vdW-DF-C09 run on PbMnWO6 in P312 (remark: doubtful: it includes the strain energy of another functional's geometry) finished: formation energy = -2.03 eV per atom
LDA run on HfTaSi3C5 in Cm (remark: doubtful: it includes the strain energy of another functional's geometry) finished: formation energy = -0.02 eV per atom
TM run on FeCo4Ga in C2/m (remark: doubtful: it includes the strain energy of another functional's geometry) finished: formation energy = -0.13 eV per atom
HSE06 run on Y2PdAu3Ga4 in P-4m2 finished: formation energy = -0.74 eV per atom
HSE06+D3(BJ) run on Sn3S2SeTe3 in R3 (remark: doubtful: it includes the strain energy of another functional's geometry) finished: formation energy = -0.26 eV per atom
PBEsol run on Ta2TiGe3C6 in P3m1 finished: formation energy = 0.27 eV per atom
r²SCAN run on PbCd3S4 in Pm finished: formation energy = -0.68 eV per atom
mBEEF run on RuCo3Ni4Ge4 in P3m1 (remark: doubtful: it includes the strain energy of another functional's geometry) finished: formation energy = -0.20 eV per atom
r²SCAN+rVV10 run on Ca2ZrPbO6 in P2_1/c (remark: doubtful: it includes the strain energy of another functional's geometry) finished: formation energy = -2.87 eV per atom
PBEsol run on In3Al4AsSb6 in R3m finished: formation energy = -0.10 eV per atom
PBEsol run on AuCrS2 in P2/c (remark: not the ground state) finished: formation energy = -0.46 eV per atom
MACE-MPA-0 (machine-learned potential) run on PbBi2O6 in P-31m finished: formation energy = -1.08 eV per atom
PBEsol run on Cu5Ir in Cmmm finished: formation energy = 0.09 eV per atom
PET-MAD-S 1.6 (machine-learned potential) run on La6Zn4CdSi in Cmmm finished: formation energy = -0.39 eV per atom
PBEsol run on Li6PO5F in F-43m finished: formation energy = -2.32 eV per atom
PBEsol run on Cd2HgZnSe4 in Imm2 finished: formation energy = -0.48 eV per atom